Simulation summary

tetragonal Ir$_2$WGa (P4/mmm) was studied in r2SCAN, where its N(E$_F$) with SOC equals 0.33 per eV per atom.